Ta4N5 (I4/m), interstitial Si
functional: RPBE on r2SCAN geometries
remark: not checked against measurements
E_sol(Si) vs. bulk Si: 2.85 eV

amorphous silicon oxycarbide with 9% C and no H (modelled as Si42C10O64), one NH3 molecule, at one cell's lowest site, centred 2.42 Å from the nearest atom of the undisturbed glass, closest contact N to Si 2.03 Å
functional: r2SCAN on r2SCAN+rVV10 geometries
remark: not checked against measurements; the glass is a bond-switching model; for the intact gas, which may also react with the glass
binding energy of the dissolved species in the host (free gas as zero, negative if bound): -0.57 eV